Computed values

Si(001)-(2×1), bare except at the reaction site, reaction C(CH3)3* → H* + CH2C(CH3)2(g) (β-hydride elimination; the group's β H atom goes to a surface Si atom that is two bonds from its site) at the two atoms of one dimer (Si-C(CH3)3 and Si-H), surface cell area 2.36 nm² | transition-state theory on rev-vdW-DF2//r2SCAN+rVV10 (remark: not checked against measurements; a state with two lone dangling bonds may have a lower, spin-polarized form) | log10 k (k in s⁻¹) at 400 °C 0.8 | log10 k (k in s⁻¹) at 600 °C 3.7 | log10 k (k in s⁻¹) at 800 °C 5.6 | log10 k (k in s⁻¹) at 1000 °C 6.8
(101) face of α-cristobalite (SiO2) bearing 4.9 single silanols (≡Si–OH) per square nanometre, reaction O-H* + Si2Cl6 → O-SiCl3* + SiHCl3 (first ligand exchange; SiCl3 = trichlorosilyl), 1.63 nm² surface cell | transition-state theory on HSE06-D3(BJ)//r2SCAN+rVV10 with a ωB97M-V cluster correction (remark: r2SCAN+rVV10 missed its lab check on barriers; a higher saddle may lie on the way) | common logarithm of the rate coefficient in s⁻¹ for reaction from the adsorbed state at T = 300 °C -0.4 | common logarithm of the rate coefficient in s⁻¹ for reaction from the adsorbed state at T = 400 °C 1.4
otherwise clean Si(001)-2×1 with one Ge atom substituted at the nearest equivalent top-layer site that is not bonded to the site, reaction GeH3* → GeH2* + H* (decomposition of an adsorbed fragment; the group's H moves to a surface Si atom that is three or more bonds from its site, and its Ge atom bonds to a surface Ge atom that is two bonds from its site) at the two atoms of one dimer (Si-GeH3 and Si-H), surface cell area 2.36 nm² | transition-state theory on rev-vdW-DF2//r2SCAN+rVV10 (remark: r2SCAN+rVV10 missed its lab check on barriers; a bare dimer is flat rather than buckled in some state; a lower path may exist; a spin crossing wasn't calculated; a structure isn't fully relaxed) | log10 k (k in s⁻¹) at 400 °C 7.5 | log10 k (k in s⁻¹) at 600 °C 8.7 | log10 k (k in s⁻¹) at 800 °C 9.4 | log10 k (k in s⁻¹) at 1000 °C 9.9